* Zn3Be8GaTe12 (space group P1): r2SCAN minimum directional electron effective mass 0.99 mₑ, m*e along the heaviest axis 16.75 mₑ, splitting between the lowest and next conduction bands at the conduction band minimum 0.82 eV, smallest splitting between the lowest and next conduction bands near the conduction band minimum 0.55 eV, energy separation between the CBM and the opposite-spin conduction band edge 0.00 eV, minimum eigenvalue of the hole effective-mass tensor 1.73 mₑ
* Ag32Cu15Ge2O4(PO4)15 (space group P1): r2SCAN minimum directional electron effective mass 0.93 mₑ, splitting between the lowest and next conduction bands at the conduction band minimum 0.37 eV, smallest splitting between the lowest and next conduction bands near the conduction band minimum 0.32 eV, energy separation between the CBM and the opposite-spin conduction band edge 0.00 eV, minimum eigenvalue of the hole effective-mass tensor 11.42 mₑ, splitting between the top two valence bands at the VBM 0.13 eV
* tetragonal BeZnMg2Te4 (space group #82): r2SCAN+rVV10 minimum directional electron effective mass 0.34 mₑ, m*e along the heaviest axis 0.69 mₑ, splitting between the lowest and next conduction bands at the conduction band minimum 0.22 eV, smallest splitting between the lowest and next conduction bands near the conduction band minimum 0.22 eV, energy separation between the CBM and the opposite-spin conduction band edge 0.00 eV, minimum eigenvalue of the hole effective-mass tensor 0.66 mₑ
* orthorhombic Zr2PdZn11Ba12S28 (space group #42): r2SCAN minimum directional electron effective mass 1.80 mₑ, m*e along the heaviest axis 18.92 mₑ, splitting between the lowest and next conduction bands at the conduction band minimum 0.95 eV, smallest splitting between the lowest and next conduction bands near the conduction band minimum 0.87 eV, energy separation between the CBM and the opposite-spin conduction band edge 0.00 eV, minimum eigenvalue of the hole effective-mass tensor 7.98 mₑ
* monoclinic yttrium oxyorthogermanate (space group #15): r2SCAN minimum directional electron effective mass 0.45 mₑ, m*e along the heaviest axis 0.53 mₑ, splitting between the lowest and next conduction bands at the conduction band minimum 1.19 eV, smallest splitting between the lowest and next conduction bands near the conduction band minimum 1.07 eV, energy separation between the CBM and the opposite-spin conduction band edge 0.00 eV, minimum eigenvalue of the hole effective-mass tensor 1.49 mₑ